* amorphous HfO2 with 6.7 OH per 100 Å² of surface, H2O adsorbed on a full inhibitor layer of 1-octanethiol (bound by OctSH + OH* → C8H17S* + H2O; 4.2 per nm²), A = 1.19 nm², P = 10 Pa: transition-state theory on rev-vdW-DF2//r2SCAN+rVV10 (remark: r2SCAN+rVV10 missed its lab check on layers' densities and losses; one patch of a glass that a learned potential made) log10 of the fractional coverage of physisorbed or chemisorbed intact molecules in equilibrium with the gas at 250 °C, not counting reactions -3.5
* clean TiN(100) surface, Mo(CO)6 adsorbed on a full inhibitor layer of N,N-dimethylaniline (bound by PhNMe2 → C8H10N* + ½ H2; 2.2 per nm²), less one molecule per cell,, A = 1.78 nm², P = 10 Pa: transition-state theory on optB88-vdW//r2SCAN+rVV10 (remark: not checked against measurements; its electronic state is in doubt; with estimated vibrations) log10 of the fractional coverage of physisorbed or chemisorbed intact molecules in equilibrium with the gas at 250 °C, not counting reactions -0.2